{"formula": "ordered Hf0.5Ti0.5Pd2", "sg": "C2/m", "xc": "DFT (r2SCAN)", "real dielectric function ε1(633 nm)": 8.6, "imaginary part of the dielectric constant at a wavelength of 633 nm": 16}
{"formula": "La3MgZn4", "sg": "R-3m", "xc": "DFT (r2SCAN)", "real dielectric function ε1(633 nm)": -9.7, "imaginary part of the dielectric constant at a wavelength of 633 nm": 26}
{"formula": "Sr2Pd4Ge3P", "sg": "P-4m2", "xc": "DFT (r2SCAN)", "real dielectric function ε1(633 nm)": -9.6, "imaginary part of the dielectric constant at a wavelength of 633 nm": 11}
{"formula": "CrMnFeGa", "sg": "F-43m", "xc": "DFT (r2SCAN)", "real dielectric function ε1(633 nm)": 16, "imaginary part of the dielectric constant at a wavelength of 633 nm": 15}
{"formula": "La4Te3", "sg": "I-43d", "xc": "r2SCAN+rVV10", "real dielectric function ε1(633 nm)": -7.6, "imaginary part of the dielectric constant at a wavelength of 633 nm": 6.1}
{"formula": "titanium monoaluminide", "sg": "Cmcm", "xc": "DFT (r2SCAN)", "real dielectric function ε1(633 nm)": 3.2, "imaginary part of the dielectric constant at a wavelength of 633 nm": 18}
{"formula": "Ho2Ti3Si4", "sg": "P41212", "xc": "DFT (r2SCAN)", "real dielectric function ε1(633 nm)": 4.8, "imaginary part of the dielectric constant at a wavelength of 633 nm": 17}
{"formula": "LaCu2As2O4Se2", "sg": "C2/m", "xc": "DFT (r2SCAN)", "real dielectric function ε1(633 nm)": 12, "imaginary part of the dielectric constant at a wavelength of 633 nm": 5.5}
{"formula": "Zr2Pd4Al3", "sg": "C2/m", "xc": "DFT (r2SCAN)", "real dielectric function ε1(633 nm)": 1.4, "imaginary part of the dielectric constant at a wavelength of 633 nm": 15}
{"formula": "CaLa2Zn9", "sg": "R-3m", "xc": "DFT (r2SCAN)", "real dielectric function ε1(633 nm)": -9.7, "imaginary part of the dielectric constant at a wavelength of 633 nm": 21}
{"formula": "Ni3Cu", "sg": "Imm2", "xc": "DFT (r2SCAN)", "real dielectric function ε1(633 nm)": -14, "imaginary part of the dielectric constant at a wavelength of 633 nm": 19}
{"formula": "La3As2Se", "sg": "Immm", "xc": "r2SCAN+rVV10", "real dielectric function ε1(633 nm)": 9.5, "imaginary part of the dielectric constant at a wavelength of 633 nm": 3.9}